- non-crystalline In–Ga–Zn oxide with [In]:[Ga]:[Zn] = 1:4:1, Ga atom (bonded to 4 O at 1.83 to 1.93 Å), defect-free, melt-quenched sample 4: HSE06 on r2SCAN geometries (remark: such values missed their lab check; a learned potential made the glass) quadrupole coupling C_Q of ⁷¹Ga 18.6 MHz
- amorphous Ga-Zn oxide (Ga:Zn = 1:1), Ga atom (bonded to 4 O; 2.29 Å from the defect) at interstitial H (charge -1; as a hydroxyl; nearest metals Ga at 2.3 Å, Zn at 2.4 Å, Zn at 2.6 Å, Zn at 2.7 Å and Zn at 2.9 Å): r2SCAN (remark: such values missed their lab check; a learned potential made the glass; metals trap two of the electrons) quadrupole coupling C_Q of ⁷¹Ga -18.5 MHz, field-gradient asymmetry η 0.64